Task: estimate the PBE0-D3(BJ) result for the gas-phase reaction AgCl(PMe3) → AgCl + PMe3 (remark: not checked against measurements).
Answer: bond dissociation enthalpy, ΔH_298 185.2 kJ mol⁻¹ and entropy of reaction at 298 K and 1 bar 149 J/(mol K)

Q: What does ωB97M-V//PBE0-D3(BJ) give for the gas-phase reaction GeH2(PH3) → GeH2 + PH3 (remark: not checked against measurements)?
A: The bond dissociation enthalpy, ΔH_298 is 77.5 kJ mol⁻¹, the free energy change ΔG for the reaction at 298 K, 1 bar is 38 kJ mol⁻¹, the free energy change ΔG for the reaction at 500 K, 1 bar is 12 kJ mol⁻¹ and the free energy change ΔG for the reaction at 700 K, 1 bar is -13 kJ mol⁻¹.

Q: What does ωB97M(2)//PBE0-D3(BJ) give for the gas-phase reaction PMe2(SiMe3) → PMe2 + SiMe3?
A: The bond dissociation enthalpy, ΔH_298 is 303.7 kJ mol⁻¹.

Q: What does CCSD(T)//PBE0-D3(BJ) give for the gas-phase reaction GaMe3 → GaMe2 + Me (remark: not checked against measurements)?
A: The bond dissociation enthalpy, ΔH_298 is 319.2 kJ mol⁻¹.

Q: What does CCSD(T)//PBE0-D3(BJ) give for the gas-phase reaction W(C2Me2)(CO)5 → W(C2Me2)(CO)4 + CO (C2Me2: 2-butyne)?
A: The bond dissociation enthalpy, ΔH_298 is 76.7 kJ mol⁻¹.

Q: What does r2SCAN-D4//PBE0-D3(BJ) give for the gas-phase reaction ReO3Et → ReO3 + Et?
A: The bond dissociation enthalpy, ΔH_298 is 314.2 kJ mol⁻¹.

Q: What does CCSD(T)//PBE0-D3(BJ) give for the gas-phase reaction Ta(vinyl)Cl4 → TaCl4 + vinyl (remark: not checked against measurements)?
A: The bond dissociation enthalpy, ΔH_298 is 262.4 kJ mol⁻¹.

Q: What does ωB97M-V//PBE0-D3(BJ) give for the gas-phase reaction Ga(OMe)3 → Ga(OMe)2 + OMe (remark: not checked against measurements)?
A: The bond dissociation enthalpy, ΔH_298 is 354.0 kJ mol⁻¹, the free energy change ΔG for the reaction at 298 K, 1 bar is 303 kJ mol⁻¹, the free energy change ΔG for the reaction at 500 K, 1 bar is 267 kJ mol⁻¹ and the free energy change ΔG for the reaction at 700 K, 1 bar is 231 kJ mol⁻¹.

Q: What does CCSD(T)//PBE0-D3(BJ) give for the gas-phase reaction RhCp(C2H4)(CO) → RhCp(C2H4) + CO (remark: not checked against measurements)?
A: The bond dissociation enthalpy, ΔH_298 is 205.0 kJ mol⁻¹.

Q: What does PBE0-D3(BJ) give for the gas-phase reaction Sn(NMe2)2 → Sn(NMe2) + NMe2 (remark: not checked against measurements)?
A: The bond dissociation enthalpy, ΔH_298 is 236.6 kJ mol⁻¹ and the entropy of reaction at 298 K and 1 bar is 183 J/(mol K).

Q: What does ωB97M(2)//PBE0-D3(BJ) give for the gas-phase reaction V(iBu)4 → V(iBu)3 + iBu?
A: The bond dissociation enthalpy, ΔH_298 is 196.0 kJ mol⁻¹.

Q: What does ωB97M-V//PBE0-D3(BJ) give for the gas-phase reaction GeH3(NEtMe) → GeH2(NEtMe) + H?
A: The bond dissociation enthalpy, ΔH_298 is 328.5 kJ mol⁻¹, the free energy change ΔG for the reaction at 298 K, 1 bar is 294 kJ mol⁻¹, the free energy change ΔG for the reaction at 500 K, 1 bar is 269 kJ mol⁻¹ and the free energy change ΔG for the reaction at 700 K, 1 bar is 244 kJ mol⁻¹.

Task: estimate the ωB97M-V//PBE0-D3(BJ) result for the gas-phase reaction AlCl(OiPr)2 → AlCl(OiPr) + OiPr (remark: not checked against measurements).
Answer: bond dissociation enthalpy, ΔH_298 485.8 kJ mol⁻¹, free energy change ΔG for the reaction at 298 K, 1 bar 428 kJ mol⁻¹, free energy change ΔG for the reaction at 500 K, 1 bar 386 kJ mol⁻¹ and free energy change ΔG for the reaction at 700 K, 1 bar 344 kJ mol⁻¹

Q: What does ωB97M-V//PBE0-D3(BJ) give for the gas-phase reaction Cd(OMe)2 → Cd(OMe) + OMe (remark: not checked against measurements)?
A: The bond dissociation enthalpy, ΔH_298 is 271.2 kJ mol⁻¹, the free energy change ΔG for the reaction at 298 K, 1 bar is 223 kJ mol⁻¹, the free energy change ΔG for the reaction at 500 K, 1 bar is 188 kJ mol⁻¹ and the free energy change ΔG for the reaction at 700 K, 1 bar is 154 kJ mol⁻¹.

Task: estimate the ωB97M-V//PBE0-D3(BJ) result for the gas-phase reaction SbMe2(NEt2) → SbMe2 + NEt2 (remark: not checked against measurements).
Answer: bond dissociation enthalpy, ΔH_298 213.6 kJ mol⁻¹, free energy change ΔG for the reaction at 298 K, 1 bar 159 kJ mol⁻¹, free energy change ΔG for the reaction at 500 K, 1 bar 121 kJ mol⁻¹ and free energy change ΔG for the reaction at 700 K, 1 bar 83 kJ mol⁻¹

Q: What does ωB97M-V//PBE0-D3(BJ) give for the gas-phase reaction Mo(CO)5(OH2) → Mo(CO)4(OH2) + CO (remark: this method missed its lab check)?
A: The bond dissociation enthalpy, ΔH_298 is 131.4 kJ mol⁻¹, the free energy change ΔG for the reaction at 298 K, 1 bar is 90 kJ mol⁻¹, the free energy change ΔG for the reaction at 500 K, 1 bar is 59 kJ mol⁻¹ and the free energy change ΔG for the reaction at 700 K, 1 bar is 29 kJ mol⁻¹.

Q: What does ωB97M-V//PBE0-D3(BJ) give for the gas-phase reaction WO(OEt)4 → WO(OEt)3 + OEt (remark: not checked against measurements; unsure, as CCSD(T) disagrees)?
A: The bond dissociation enthalpy, ΔH_298 is 351.7 kJ mol⁻¹, the free energy change ΔG for the reaction at 298 K, 1 bar is 289 kJ mol⁻¹, the free energy change ΔG for the reaction at 500 K, 1 bar is 244 kJ mol⁻¹ and the free energy change ΔG for the reaction at 700 K, 1 bar is 200 kJ mol⁻¹.

Task: estimate the ωB97M(2)//PBE0-D3(BJ) result for the gas-phase reaction As(CF3)3 → As(CF3)2 + CF3.
Answer: bond dissociation enthalpy, ΔH_298 261.3 kJ mol⁻¹

Task: estimate the ωB97M(2)//PBE0-D3(BJ) result for the gas-phase reaction Bi(hmds)3 → Bi(hmds)2 + hmds (hmds: bis(trimethylsilyl)amido) (remark: not checked against measurements).
Answer: bond dissociation enthalpy, ΔH_298 239.0 kJ mol⁻¹

Task: estimate the ωB97M(2)//PBE0-D3(BJ) result for the gas-phase reaction Ni(EtCp)2 → Ni(EtCp) + EtCp (remark: not checked against measurements).
Answer: bond dissociation enthalpy, ΔH_298 369.3 kJ mol⁻¹

Task: estimate the CCSD(T)//PBE0-D3(BJ) result for the gas-phase reaction LaEtCl2 → LaCl2 + Et (remark: not checked against measurements).
Answer: bond dissociation enthalpy, ΔH_298 267.8 kJ mol⁻¹

Task: estimate the CCSD(T)//PBE0-D3(BJ) result for the gas-phase reaction Al(CH2SiMe3)Cl2 → AlCl2 + CH2SiMe3 (remark: not checked against measurements).
Answer: bond dissociation enthalpy, ΔH_298 357.1 kJ mol⁻¹

Q: What does ωB97M(2)//PBE0-D3(BJ) give for the gas-phase reaction BMe2(O2CH) → BMe2 + O2CH (remark: not checked against measurements)?
A: The bond dissociation enthalpy, ΔH_298 is 559.9 kJ mol⁻¹.

Q: What does ωB97M-V//PBE0-D3(BJ) give for the gas-phase reaction HfMeCl3 → HfMeCl2 + Cl (remark: not checked against measurements)?
A: The bond dissociation enthalpy, ΔH_298 is 523.1 kJ mol⁻¹, the free energy change ΔG for the reaction at 298 K, 1 bar is 477 kJ mol⁻¹, the free energy change ΔG for the reaction at 500 K, 1 bar is 447 kJ mol⁻¹ and the free energy change ΔG for the reaction at 700 K, 1 bar is 416 kJ mol⁻¹.